First-principles data

B4 ZnO, O-site As (As_O), charge +1, spin 1, about C1 symmetry, nucleus: Zn with 3 O at 1.93 to 1.94 Å and 1 As at 2.47 Å, 2.47 Å from the atom with the most spin by r2SCAN on HSE06 geometries -> quadrupole coupling constant of ⁶⁷Zn 39.1 MHz, net unpaired spin inside the atomic Voronoi polyhedron 0.085 electrons
InGaZnO4 (P2/m), In vacancy (V_In), Ga and Zn ordered in rows, charge 0, spin 1/2, on the In site with 6 O at a mean 2.19 Å, about C1 symmetry, nucleus: Zn with 5 O at 1.92 to 2.22 Å, 2.99 Å from the atom with the most spin by PBEsol on HSE06 geometries (remark: the state is in doubt) -> quadrupole coupling constant of ⁶⁷Zn 21.4 MHz, net unpaired spin inside the atomic Voronoi polyhedron 0.005 electrons